Q: What does rVV10 give for the (010) ordered Zr0.5Ti0.5Si surface [P2_1/m] (t_film = 3.7 Å)?
A: The density of states within about 0.2 eV of the Fermi level is 0.766 states/eV per atom.

Q: What does HSE06@PBE give for neutral antisite B on the Al sublattice (site 2 of 2) in InAlBN3 [Cm] (supercell of 36 atoms)?
A: The computed widest gap near the Fermi level is 1.970 eV and the computed gap between filled and empty levels is 1.970 eV.

Task: estimate the PET-OMat-S (machine-learned potential) result for Cu2MnSnS4 [Fmm2].
Answer: volume 20.6 Å³/atom

Q: What does DFT-PBE give for the (001) rock-salt scandium mononitride surface (t_film = 6.7 Å)?
A: The electron affinity is 3.39 eV.

Task: estimate the PBE+D3 result for the (100) facet of lautite (CuAsS) (t_film = 5.6 Å).
Answer: ionization potential 4.52 eV

Task: estimate the DFT-PBEsol result for the (110) β1-NiZn surface [P4/mmm] (t_film = 3.8 Å).
Answer: density of states within about 0.2 eV of the Fermi level 0.534 states/eV per atom

Q: What does hybrid DFT (HSE06) give for the (100) ordered Ga0.4Al0.6Sb surface [Imm2] (t_film = 4.4 Å)?
A: The electron affinity is 3.56 eV.

Q: What does DFT (LDA) give for the (001) monoclinic hafnium dioxide surface [P2_1/c] (t_film = 5.3 Å)?
A: The ionization potential is 7.44 eV.